Simulation summary

A Ti–Zr defect pair (Ti_Hf–Zr_Hf) in orthorhombic HfO2 (hafnium(IV) oxide) [Pca21, No. 29] (charge -1, spin 1/2, about C1 symmetry, nucleus: Hf with 7 O at 2.05 to 2.26 Å, 3.54 Å from the atom with the most spin) was studied in DD-PBE0 on HSE06 geometries (remark: hardly checked against measurements for such a metal; the electron may be partly the host's own; the isotropic part lacks core polarization), where its ¹⁷⁷Hf Fermi contact hyperfine interaction equals 4.87 MHz and its axial part (A∥ − A_iso)/2 of the ¹⁷⁷Hf hyperfine tensor equals 0.20 MHz.